Calculations on RbVOBrCl3 (space group P1, triclinic) with DFT (PBEsol) yield an average Cl nearest-neighbor distance of 2.265 Å. Calculations on Rb2Li2OBr2 (space group I4/mmm, tetragonal) with DFT (PBEsol) yield an electron band mass of 0.35 m₀. Calculations on ScNbO4 (space group Cmc21, orthorhombic) (+0.8% biaxial strain in the (001) plane) with r2SCAN meta-GGA yield an energy difference ΔE with respect to the unstrained lattice of 1.386 meV per atom and a mean in-plane stress σ_∥ (positive = tensile) of 2.166 GPa. With MACE-MPA-0 (machine-learned potential), we obtain for Ba4O3 (space group P-43m, cubic) (+3.6% biaxial strain in the (111) plane, other dimensions held) a lowest Γ-point phonon frequency excluding acoustic modes (imaginary reported as negative) of 69.59 cm^-1. With DD-r2SCANH, we obtain for Mg5ZnO6 (space group P-4m2, tetragonal) (at 6 GPa) a calculated band-gap energy of 6.03 eV. With DFT (PBEsol), we obtain for K2CdSiS3Te (space group Cm, monoclinic) (remark: without LO-TO splitting) a maximum zone-center phonon frequency (no LO-TO splitting) of 516 cm^-1. With SevenNet-0 (machine-learned potential), we obtain for Cr3N2 (space group R-3m, rhombohedral) a bulk modulus B of 453 GPa. Calculations on TaPtAl (space group F-43m, cubic) (-1.2% uniaxial strain along [110]) with mBEEF yield a cell volume per atom of 17.7 Å³/atom. Calculations on Co2NiAl (space group P4/mmm, tetragonal) (-3% uniaxial strain along [110], other dimensions held) with HSE03 yield a magnetic moment of 0.86 μB per atom. With HSE06 hybrid DFT, we obtain for NaCu2 (space group Fd-3m, cubic) a calculated band-gap energy of 0.00 eV. With WC, we obtain for SrCaO2 (space group R-3m, rhombohedral) a calculated smallest direct gap of 3.531 eV. Calculations on CuBTe2 (space group I-42d) with PET-OMAD-S (machine-learned potential) yield a c44 of 53.45 GPa, a Poisson's ratio from the Hill-averaged bulk and shear moduli of 0.277, a speed of sound (longitudinal, polycrystalline) of 4.543 km/s, a S-wave velocity of the polycrystalline material of 2.523 km/s and an elastic Debye temperature θ_D of 301.8 K. With HSE06 hybrid DFT, we obtain for RbSnSb (space group R3m, rhombohedral) a cell volume per atom of 39.2 Å³/atom. With r2SCAN meta-GGA, we obtain for epsilon-Co3N (-2.25% biaxial strain in the (11-20) plane) a magnetic moment of 0.89 μB per atom. With HSE06 hybrid DFT, we obtain for L12 PtPd3 (space group Pm-3m) a formation energy per atom of -0.02 eV atom⁻¹. Calculations on Mg2CaBN3 (space group P63/mmc) (-1.5% biaxial strain in the (0001) plane) with DFT (PBEsol) yield a calculated band-gap energy of 0.00 eV.